Relaxed structures from a DFT study of Mn substituting for Co at the coincidence interface of B20 CoSi(001) with Ti-terminated TiN(111)

They can include metastable forms and reference structures, such as a clean host or a free molecule. Learned potentials proposed many of the starting structures, and made any amorphous part.

A periodic cell (Co71MnN45Si72Ti60, net moment 4 μB), relaxed in r2SCAN with the first 54 atoms held:
249
Lattice="8.7644 0 0 -4.3822 13.1466 0 -0.7296 0.1152 23.0593" pbc="T T T"
N 1.45 0.997 18.618
N 7.294 0.954 18.637
N 2.917 3.534 18.581
N 0.014 3.611 18.566
N 5.823 3.569 18.634
N -1.472 6.168 18.585
N 1.44 6.208 18.599
N 4.365 6.162 18.616
N 4.38 0.949 18.683
N -2.945 8.817 18.679
N -0.006 8.824 18.674
N 2.901 8.774 18.662
N -1.475 11.44 18.699
N -4.361 11.509 18.673
N 1.457 11.472 18.734
Ti 2.895 5.268 19.647
Ti -1.435 2.768 19.661
Ti -1.472 7.897 19.737
Ti 2.973 10.552 19.706
Ti 0.004 0.122 19.779
Ti 2.877 0.099 19.753
Ti 4.371 2.693 19.843
Ti 1.453 2.789 19.82
Ti 5.835 5.296 19.815
Ti -0.015 5.352 19.8
Ti 4.337 7.865 19.83
Ti -2.953 10.542 19.849
Ti 1.444 7.903 19.906
Ti -0.01 10.596 19.942
Ti 1.472 13.241 19.915
Co -0.924 4.048 21.729
Co 3.558 4.154 21.725
Si 2.731 1.835 21.796
Si -1.687 6.347 21.818
Si 2.69 6.474 21.803
Si 6.923 1.785 21.872
Co -0.784 8.612 21.863
Co 3.519 8.699 21.856
Co -0.718 12.825 21.891
Co 3.406 12.785 21.879
Si -1.666 10.73 22
Si 2.469 10.727 22.034
Si 1.313 4.169 22.196
Si -3.056 12.839 22.184
Si 5.69 4.057 22.405
Si -3.041 8.518 22.393
Co 0.435 1.923 22.494
Co 0.453 6.366 22.608
Co 4.849 6.366 22.59
Si 1.326 8.508 22.609
Co 4.795 1.92 22.721
Co -3.926 10.729 22.677
Si 1.307 12.811 22.71
Co 0.402 10.696 22.89
Co -1.051 5.265 0.845
Co 3.324 5.266 0.806
Co 3.289 0.844 0.853
Co 7.749 0.884 0.948
Si -0.147 3.111 0.877
Si 4.185 3.132 0.882
Si -0.161 7.505 0.944
Si 4.238 7.521 0.929
Co -1.08 9.626 0.972
Co 3.344 9.653 1.017
Si -0.193 11.894 1.048
Si 4.239 11.875 1.019
Si 1.194 0.927 1.708
Si 1.204 5.298 1.673
Si 5.573 5.3 1.674
Si 5.564 0.934 1.784
Co 2.076 3.051 1.751
Co 6.47 3.064 1.783
Co -2.306 7.437 1.798
Co 2.088 7.442 1.812
Si -3.192 9.691 1.78
Si 1.198 9.68 1.867
Co -2.312 11.824 1.866
Co 2.084 11.841 1.91
Co -0.117 3.992 3.031
Co 4.246 3.992 3.028
Si 3.368 1.756 3.122
Si 7.773 1.761 3.143
Si -0.994 6.12 3.103
Si 3.392 6.124 3.096
Co -0.138 8.357 3.108
Co 4.26 8.363 3.105
Co -0.143 12.774 3.137
Co 4.272 12.77 3.132
Si -1.004 10.514 3.197
Si 3.398 10.524 3.209
Si 2.012 3.943 3.904
Si 6.399 3.946 3.908
Co 1.149 1.802 3.998
Co 5.521 1.803 4.002
Co 1.142 6.183 3.968
Co 5.525 6.179 3.965
Si -2.36 8.324 3.962
Si 2.022 8.324 3.971
Co -3.234 10.569 4.05
Si -2.374 12.713 3.997
Si 2.012 12.716 4.011
Co 1.138 10.574 4.062
Co -1.045 5.264 5.244
Co 3.329 5.27 5.234
Co 3.328 0.893 5.294
Co 7.726 0.888 5.299
Si -0.177 3.125 5.294
Si 4.197 3.125 5.283
Si -0.175 7.51 5.329
Si 4.217 7.516 5.321
Co -1.054 9.657 5.329
Co 3.333 9.655 5.326
Si -0.183 11.894 5.389
Si 4.21 11.896 5.386
Si 1.187 5.323 6.094
Si 5.59 5.314 6.087
Si 1.181 0.937 6.173
Si 5.582 0.936 6.156
Co 2.05 3.065 6.162
Co 6.468 3.07 6.16
Co -2.309 7.476 6.186
Co 2.046 7.478 6.192
Si -3.182 9.712 6.193
Si 1.193 9.722 6.197
Co -2.329 11.848 6.259
Co 2.075 11.848 6.266
Co -0.12 4.018 7.421
Co 4.275 3.995 7.384
Si 3.391 6.156 7.426
Si 3.377 1.76 7.517
Si -1.004 6.147 7.518
Co -0.121 8.404 7.489
Co 4.271 8.393 7.472
Co -0.1 12.781 7.506
Co 4.273 12.786 7.546
Si 7.774 1.769 7.587
Si -1.01 10.54 7.617
Si 3.395 10.54 7.604
Si 1.993 3.937 8.252
Si 6.43 3.966 8.279
Co 1.103 6.216 8.329
Co 5.535 6.178 8.276
Co 5.566 1.814 8.353
Si -2.342 8.321 8.364
Si 2.01 8.33 8.354
Si -2.374 12.709 8.406
Si 2.045 12.734 8.415
Co 1.102 1.846 8.451
Co -3.242 10.571 8.491
Co 1.113 10.584 8.466
Co 3.321 5.247 9.458
Co 3.339 0.887 9.642
Si 4.233 3.145 9.659
Co -0.999 5.218 9.672
Si 4.233 7.428 9.721
Co 3.359 9.589 9.692
Co 7.754 0.888 9.844
Mn -1.009 9.609 9.927
Si -0.099 7.393 10.046
Si -0.11 11.961 9.994
Si 4.248 11.793 10.124
Si -0.128 3.12 10.239
Si 5.384 5.236 10.332
Si 1.27 5.219 10.369
Si 5.479 1.045 10.499
Co 2.203 3.124 10.471
Co 6.335 3.183 10.48
Co -2.347 7.271 10.495
Co 2.166 7.32 10.501
Si 1.288 0.97 10.576
Si -3.29 9.451 10.559
Si 1.297 9.602 10.559
Co -2.258 11.762 10.615
Co 2.04 11.902 10.621
Ti 2.906 5.319 12.43
Ti 2.913 0.076 12.528
Ti 4.388 2.677 12.453
Ti -0.037 5.363 12.506
Ti -1.504 8.04 12.548
Ti 4.356 8 12.472
Ti -0.003 10.624 12.533
Ti -4.391 13.131 12.52
Ti 7.305 2.644 12.591
Ti 1.413 2.671 12.616
Ti 1.438 8.02 12.623
Ti 2.924 10.569 12.567
Ti 5.891 5.356 12.664
Ti -2.923 10.636 12.704
Ti 1.483 13.15 12.698
N 4.379 4.444 13.634
N -0.014 1.773 13.743
N 2.921 1.819 13.681
N 5.831 1.812 13.732
N -1.445 4.405 13.693
N 1.445 4.476 13.668
N -0.029 7.094 13.69
N 2.908 7.089 13.685
N 5.819 7.136 13.709
N -0.019 12.351 13.735
N -1.468 9.749 13.754
N 4.368 9.706 13.764
N 1.455 9.751 13.779
N 2.931 12.304 13.789
N -2.923 12.378 13.769
Ti 1.455 0.944 14.935
Ti 4.366 0.957 14.947
Ti -0.022 3.594 14.93
Ti 2.933 3.587 14.861
Ti 5.824 3.554 14.894
Ti -1.474 6.204 14.91
Ti 1.456 6.199 14.87
Ti 4.354 6.199 14.878
Ti -0.023 8.842 14.94
Ti 2.917 8.829 14.943
Ti 7.31 0.933 14.958
Ti -2.939 8.829 14.95
Ti 1.436 11.443 14.961
Ti -1.445 11.476 14.966
Ti 4.363 11.473 14.986
N -0.009 5.342 16.149
N 2.913 5.331 16.13
N 5.825 5.333 16.148
N 1.465 2.707 16.156
N 4.371 2.7 16.154
N 7.289 2.699 16.16
N -1.475 7.958 16.185
N 1.445 7.964 16.185
N 4.368 7.953 16.178
N -2.925 10.583 16.22
N -0.011 10.582 16.228
N 2.91 10.574 16.214
N -4.387 13.214 16.203
N -1.457 13.21 16.202
N 1.442 13.207 16.215
Ti 0.007 1.823 17.406
Ti 2.916 1.828 17.418
Ti 5.826 1.815 17.423
Ti 1.442 4.443 17.358
Ti 4.391 4.441 17.401
Ti -1.482 4.468 17.404
Ti -0.003 7.08 17.417
Ti 2.905 7.088 17.418
Ti 5.817 7.075 17.427
Ti -2.933 12.325 17.432
Ti -1.466 9.722 17.485
Ti 1.436 9.717 17.486
Ti 4.373 9.706 17.469
Ti 0.006 12.328 17.508
Ti 2.905 12.354 17.473

A periodic cell (Co71MnN45Si72Ti60, net moment 4.5 μB), relaxed in r2SCAN with the first 54 atoms held:
249
Lattice="8.7644 0 0 -4.3822 13.1466 0 -0.7296 0.1152 23.0593" pbc="T T T"
N 1.45 0.997 18.618
N 7.294 0.954 18.637
N 2.917 3.534 18.581
N 0.014 3.611 18.566
N 5.823 3.569 18.634
N -1.472 6.168 18.585
N 1.44 6.208 18.599
N 4.365 6.162 18.616
N 4.38 0.949 18.683
N -2.945 8.817 18.679
N -0.006 8.824 18.674
N 2.901 8.774 18.662
N -1.475 11.44 18.699
N -4.361 11.509 18.673
N 1.457 11.472 18.734
Ti 2.895 5.268 19.647
Ti -1.435 2.768 19.661
Ti -1.472 7.897 19.737
Ti 2.973 10.552 19.706
Ti 0.004 0.122 19.779
Ti 2.877 0.099 19.753
Ti 4.371 2.693 19.843
Ti 1.453 2.789 19.82
Ti 5.835 5.296 19.815
Ti -0.015 5.352 19.8
Ti 4.337 7.865 19.83
Ti -2.953 10.542 19.849
Ti 1.444 7.903 19.906
Ti -0.01 10.596 19.942
Ti 1.472 13.241 19.915
Co -0.924 4.048 21.729
Co 3.558 4.154 21.725
Si 2.731 1.835 21.796
Si -1.687 6.347 21.818
Si 2.69 6.474 21.803
Si 6.923 1.785 21.872
Co -0.784 8.612 21.863
Co 3.519 8.699 21.856
Co -0.718 12.825 21.891
Co 3.406 12.785 21.879
Si -1.666 10.73 22
Si 2.469 10.727 22.034
Si 1.313 4.169 22.196
Si -3.056 12.839 22.184
Si 5.69 4.057 22.405
Si -3.041 8.518 22.393
Co 0.435 1.923 22.494
Co 0.453 6.366 22.608
Co 4.849 6.366 22.59
Si 1.326 8.508 22.609
Co 4.795 1.92 22.721
Co -3.926 10.729 22.677
Si 1.307 12.811 22.71
Co 0.402 10.696 22.89
Co -1.051 5.253 0.843
Co 3.322 5.255 0.805
Co 3.289 0.832 0.851
Co 7.748 0.873 0.947
Si -0.148 3.099 0.876
Si 4.181 3.121 0.881
Si -0.164 7.493 0.943
Si 4.236 7.51 0.928
Co -1.08 9.613 0.971
Co 3.343 9.642 1.016
Si -0.197 11.882 1.048
Si 4.237 11.863 1.018
Si 1.192 0.905 1.706
Si 1.201 5.279 1.671
Si 5.571 5.281 1.671
Si 5.559 0.915 1.782
Co 2.075 3.03 1.75
Co 6.469 3.045 1.78
Co -2.307 7.418 1.797
Co 2.088 7.422 1.809
Si -3.194 9.671 1.778
Si 1.194 9.659 1.863
Co -2.313 11.803 1.866
Co 2.084 11.82 1.908
Co -0.12 3.966 3.031
Co 4.244 3.966 3.027
Si 3.364 1.726 3.12
Si 7.769 1.733 3.141
Si -0.997 6.093 3.102
Si 3.389 6.097 3.096
Co -0.142 8.329 3.109
Co 4.258 8.338 3.104
Co -0.146 12.745 3.137
Co 4.268 12.742 3.132
Si -1.009 10.485 3.199
Si 3.395 10.495 3.209
Si 2.008 3.908 3.901
Si 6.395 3.911 3.905
Co 1.146 1.763 3.995
Co 5.517 1.767 4.002
Co 1.139 6.148 3.968
Co 5.524 6.143 3.964
Si -2.365 8.288 3.963
Si 2.018 8.287 3.969
Si -2.38 12.674 3.998
Si 2.007 12.679 4.007
Co -3.236 10.531 4.053
Co 1.134 10.535 4.06
Co -1.049 5.222 5.243
Co 3.33 5.224 5.229
Co 3.322 0.845 5.292
Co 7.719 0.845 5.292
Si -0.182 3.081 5.288
Si 4.192 3.081 5.28
Si -0.181 7.465 5.329
Si 4.214 7.47 5.322
Co -1.061 9.614 5.329
Co 3.334 9.608 5.322
Si -0.191 11.847 5.386
Si 4.206 11.85 5.381
Si 1.188 5.271 6.089
Si 5.583 5.261 6.083
Si 1.175 0.887 6.168
Si 5.573 0.878 6.152
Co 2.046 3.015 6.153
Co 6.465 3.015 6.154
Co -2.327 7.421 6.186
Co 2.057 7.422 6.176
Si -3.192 9.658 6.202
Si 1.188 9.661 6.186
Co 2.069 11.8 6.245
Co -2.337 11.784 6.275
Co 4.27 3.94 7.382
Co -0.125 3.959 7.413
Si 3.385 6.097 7.434
Si 3.366 1.698 7.503
Si -1.005 6.089 7.51
Co -0.127 8.332 7.476
Co 4.268 8.341 7.503
Co -0.107 12.706 7.513
Co 4.256 12.735 7.523
Si 7.761 1.706 7.591
Si -1.005 10.476 7.612
Si 3.373 10.476 7.589
Si 1.99 3.876 8.245
Co 5.556 1.736 8.343
Si 6.426 3.89 8.274
Co 1.105 6.137 8.33
Co 5.537 6.105 8.285
Si 2.013 8.262 8.324
Co 1.087 1.781 8.445
Si -2.355 8.237 8.366
Si -2.412 12.638 8.414
Si 2.047 12.663 8.418
Co -3.318 10.511 8.547
Co 1.164 10.501 8.454
Co 3.322 5.181 9.467
Co 3.316 0.818 9.609
Si 4.225 3.067 9.625
Co -1 5.134 9.661
Co -1.027 9.51 9.708
Si 4.274 7.313 9.782
Co 7.734 0.808 9.877
Mn 3.332 9.498 9.908
Si -0.165 11.838 9.922
Si -0.136 7.352 9.953
Si -0.132 3.042 10.221
Si 5.394 5.124 10.335
Si 4.249 11.742 10.277
Si 1.26 5.132 10.367
Si 5.417 0.947 10.482
Co 2.211 3.049 10.456
Co 6.323 3.075 10.476
Co -2.302 7.145 10.523
Co 2.119 7.285 10.471
Si 1.283 0.914 10.575
Si -3.082 9.377 10.596
Si 1.087 9.564 10.563
Co -2.261 11.739 10.633
Co 1.97 11.818 10.617
Ti 4.392 2.701 12.438
Ti 2.913 5.343 12.419
Ti 2.918 0.097 12.521
Ti -0.03 5.41 12.499
Ti 4.373 8.033 12.462
Ti -1.5 8.07 12.539
Ti 1.414 2.693 12.604
Ti 7.316 2.68 12.601
Ti 1.456 8.05 12.625
Ti 2.901 10.607 12.595
Ti -0.029 10.652 12.565
Ti -4.382 13.16 12.558
Ti 5.894 5.392 12.66
Ti -2.96 10.667 12.713
Ti 1.491 13.179 12.708
N 4.383 4.463 13.632
N -0.011 1.797 13.748
N 2.924 1.841 13.674
N 5.833 1.836 13.728
N -1.441 4.436 13.685
N 1.451 4.498 13.661
N -0.019 7.128 13.683
N 2.922 7.114 13.682
N 5.831 7.165 13.71
N -0.014 12.377 13.735
N 4.357 9.726 13.767
N -1.484 9.772 13.75
N 1.446 9.771 13.783
N 2.933 12.33 13.801
N -2.919 12.401 13.783
Ti 1.46 0.966 14.94
Ti 4.368 0.972 14.949
Ti -0.016 3.611 14.926
Ti 2.936 3.606 14.855
Ti 5.829 3.574 14.892
Ti -1.466 6.219 14.904
Ti 1.46 6.218 14.865
Ti 4.357 6.218 14.874
Ti 2.916 8.844 14.949
Ti -0.021 8.864 14.948
Ti 7.311 0.953 14.964
Ti -2.932 8.85 14.953
Ti -1.443 11.493 14.966
Ti 1.438 11.467 14.975
Ti 4.359 11.495 15.006
N 2.917 5.343 16.126
N 5.829 5.346 16.145
N -0.005 5.355 16.146
N -0.002 0.083 16.208
N 1.468 2.721 16.156
N 4.372 2.713 16.151
N 7.291 2.716 16.16
N -1.475 7.968 16.185
N 1.444 7.972 16.186
N 4.369 7.963 16.178
N -2.925 10.595 16.225
N -0.013 10.593 16.231
N 2.908 10.584 16.221
N -1.455 13.223 16.204
N 1.443 13.221 16.218
Ti 0.008 1.829 17.406
Ti 2.916 1.835 17.418
Ti 5.825 1.821 17.422
Ti 1.443 4.449 17.356
Ti 4.393 4.445 17.399
Ti -1.481 4.473 17.404
Ti -0.003 7.086 17.416
Ti 2.905 7.092 17.417
Ti 5.817 7.08 17.426
Ti -2.931 12.331 17.435
Ti -1.467 9.726 17.487
Ti 1.436 9.721 17.487
Ti 4.373 9.71 17.472
Ti 0.006 12.333 17.51
Ti 2.905 12.36 17.476

A periodic cell (Co71MnN45Si72Ti60, net moment 8.8 μB), relaxed in r2SCAN with the first 54 atoms held:
249
Lattice="8.7644 0 0 -4.3822 13.1466 0 -0.7296 0.1152 23.0593" pbc="T T T"
N 1.45 0.997 18.618
N 7.294 0.954 18.637
N 2.917 3.534 18.581
N 0.014 3.611 18.566
N 5.823 3.569 18.634
N -1.472 6.168 18.585
N 1.44 6.208 18.599
N 4.365 6.162 18.616
N 4.38 0.949 18.683
N -2.945 8.817 18.679
N -0.006 8.824 18.674
N 2.901 8.774 18.662
N -1.475 11.44 18.699
N -4.361 11.509 18.673
N 1.457 11.472 18.734
Ti 2.895 5.268 19.647
Ti -1.435 2.768 19.661
Ti -1.472 7.897 19.737
Ti 2.973 10.552 19.706
Ti 0.004 0.122 19.779
Ti 2.877 0.099 19.753
Ti 4.371 2.693 19.843
Ti 1.453 2.789 19.82
Ti 5.835 5.296 19.815
Ti -0.015 5.352 19.8
Ti 4.337 7.865 19.83
Ti -2.953 10.542 19.849
Ti 1.444 7.903 19.906
Ti -0.01 10.596 19.942
Ti 1.472 13.241 19.915
Co -0.924 4.048 21.729
Co 3.558 4.154 21.725
Si 2.731 1.835 21.796
Si -1.687 6.347 21.818
Si 2.69 6.474 21.803
Si 6.923 1.785 21.872
Co -0.784 8.612 21.863
Co 3.519 8.699 21.856
Co -0.718 12.825 21.891
Co 3.406 12.785 21.879
Si -1.666 10.73 22
Si 2.469 10.727 22.034
Si 1.313 4.169 22.196
Si -3.056 12.839 22.184
Si 5.69 4.057 22.405
Si -3.041 8.518 22.393
Co 0.435 1.923 22.494
Co 0.453 6.366 22.608
Co 4.849 6.366 22.59
Si 1.326 8.508 22.609
Co 4.795 1.92 22.721
Co -3.926 10.729 22.677
Si 1.307 12.811 22.71
Co 0.402 10.696 22.89
Co -1.051 5.257 0.841
Co 3.331 5.26 0.806
Co 3.29 0.84 0.852
Co 7.749 0.882 0.947
Si -0.144 3.103 0.879
Si 4.185 3.126 0.883
Si -0.157 7.498 0.941
Si 4.235 7.517 0.93
Co -1.084 9.617 0.973
Co 3.342 9.653 1.015
Si -0.194 11.891 1.048
Si 4.237 11.87 1.016
Si 1.195 0.919 1.706
Si 1.209 5.293 1.67
Si 5.573 5.292 1.674
Si 5.564 0.925 1.781
Co 2.075 3.043 1.753
Co 6.471 3.056 1.782
Co -2.298 7.429 1.798
Co 2.085 7.437 1.812
Si -3.195 9.683 1.78
Si 1.2 9.671 1.866
Co -2.313 11.813 1.865
Co 2.083 11.829 1.906
Co -0.113 3.984 3.029
Co 4.251 3.981 3.031
Si 3.372 1.745 3.12
Si 7.776 1.75 3.141
Si -0.992 6.109 3.104
Si 3.395 6.116 3.094
Co -0.143 8.348 3.103
Co 4.265 8.352 3.105
Co -0.139 12.761 3.136
Co 4.277 12.758 3.13
Si -1.006 10.505 3.202
Si 3.401 10.513 3.209
Si 2.016 3.933 3.904
Si 6.401 3.934 3.907
Co 1.153 1.794 3.993
Co 5.525 1.79 3.999
Co 1.143 6.173 3.968
Co 5.528 6.167 3.965
Si -2.363 8.313 3.968
Si 2.021 8.309 3.965
Si -2.373 12.7 3.996
Si 2.014 12.701 4.006
Co -3.234 10.553 4.055
Co 1.139 10.558 4.059
Co -1.042 5.249 5.241
Co 3.333 5.254 5.232
Co 3.332 0.877 5.293
Co 7.726 0.872 5.293
Si -0.177 3.11 5.289
Si 4.2 3.11 5.283
Si -0.177 7.496 5.329
Si 4.221 7.5 5.32
Co -1.056 9.641 5.328
Co 3.327 9.628 5.318
Si -0.179 11.876 5.387
Si 4.213 11.874 5.38
Si 1.19 5.308 6.091
Si 5.594 5.297 6.086
Si 1.186 0.928 6.164
Si 5.588 0.916 6.152
Co 2.052 3.046 6.169
Co 6.469 3.053 6.159
Co -2.31 7.453 6.194
Co 2.053 7.458 6.197
Si -3.18 9.706 6.221
Si 1.194 9.705 6.193
Co -2.32 11.844 6.262
Co 2.077 11.824 6.253
Co -0.111 3.999 7.414
Co 4.284 3.979 7.388
Si 3.399 6.133 7.428
Si 3.385 1.738 7.51
Si -1.001 6.129 7.517
Co -0.096 8.381 7.492
Co 4.255 8.365 7.48
Co -4.485 12.783 7.51
Co -0.086 12.759 7.507
Si 7.774 1.751 7.588
Si -1.015 10.517 7.637
Si 3.394 10.518 7.617
Co 5.567 1.785 8.349
Si 1.998 3.918 8.255
Si 6.439 3.938 8.278
Co 1.106 6.192 8.328
Co 5.54 6.154 8.287
Si -2.351 8.305 8.367
Si 2.026 8.307 8.361
Si -2.384 12.685 8.415
Si 2.058 12.707 8.411
Co 1.098 1.83 8.452
Mn -3.264 10.565 8.509
Co 1.14 10.557 8.458
Co 3.331 5.227 9.46
Co 3.344 0.861 9.625
Si 4.237 3.114 9.65
Co -0.985 5.186 9.668
Co 3.366 9.539 9.748
Co 7.76 0.851 9.845
Si 4.253 7.403 9.76
Co -0.98 9.535 9.769
Si -0.111 7.393 10.01
Si -0.14 11.875 9.964
Si -0.12 3.086 10.249
Si 4.257 11.727 10.194
Si 5.396 5.189 10.334
Si 1.274 5.185 10.368
Si 5.467 0.996 10.488
Co 2.216 3.097 10.469
Co 6.339 3.136 10.476
Co -2.314 7.207 10.512
Co 2.141 7.302 10.505
Si 1.297 0.942 10.578
Si -3.141 9.431 10.567
Si 1.239 9.575 10.552
Co 2.014 11.867 10.621
Co -2.246 11.756 10.652
Ti 4.388 2.682 12.446
Ti 2.911 5.328 12.43
Ti 2.911 0.081 12.534
Ti -0.034 5.382 12.499
Ti 4.365 8.019 12.459
Ti -1.501 8.054 12.541
Ti -0.015 10.628 12.538
Ti -4.393 13.138 12.526
Ti 1.414 2.679 12.615
Ti 7.309 2.658 12.597
Ti 1.447 8.028 12.632
Ti 2.905 10.577 12.577
Ti 5.893 5.371 12.664
Ti -2.942 10.657 12.719
Ti 1.484 13.159 12.704
N 4.381 4.451 13.634
N -0.014 1.782 13.746
N 2.921 1.828 13.681
N 5.831 1.819 13.73
N -1.443 4.418 13.69
N 1.447 4.484 13.666
N -0.026 7.105 13.688
N 2.915 7.098 13.687
N 5.824 7.15 13.705
N -1.477 9.759 13.747
N -0.017 12.355 13.733
N 4.359 9.714 13.764
N 1.449 9.757 13.785
N 2.929 12.31 13.794
N -2.926 12.392 13.781
Ti 1.455 0.953 14.94
Ti 4.365 0.963 14.95
Ti -0.02 3.602 14.929
Ti 2.935 3.594 14.859
Ti 5.826 3.561 14.893
Ti -1.471 6.211 14.907
Ti 1.457 6.204 14.87
Ti 4.356 6.207 14.877
Ti -2.937 8.838 14.949
Ti 2.917 8.833 14.946
Ti -0.025 8.852 14.944
Ti 7.31 0.941 14.96
Ti -1.444 11.48 14.966
Ti 1.436 11.451 14.969
Ti 4.359 11.481 14.995
N -0.008 5.347 16.148
N 2.915 5.336 16.128
N 5.827 5.338 16.147
N 1.466 2.713 16.157
N 4.372 2.704 16.153
N 7.29 2.705 16.16
N -1.476 7.962 16.185
N 1.443 7.967 16.187
N 4.369 7.957 16.177
N -2.926 10.588 16.224
N -0.012 10.585 16.23
N 2.908 10.576 16.217
N -4.387 13.22 16.205
N -1.457 13.215 16.204
N 1.442 13.212 16.216
Ti 0.007 1.825 17.406
Ti 2.915 1.831 17.419
Ti 5.825 1.816 17.422
Ti 1.442 4.445 17.357
Ti 4.392 4.442 17.4
Ti -1.482 4.47 17.404
Ti -0.003 7.082 17.416
Ti 2.905 7.09 17.418
Ti 5.817 7.078 17.426
Ti -2.932 12.327 17.433
Ti -1.467 9.723 17.487
Ti 1.436 9.718 17.486
Ti 4.373 9.707 17.47
Ti 0.006 12.33 17.509
Ti 2.905 12.356 17.473
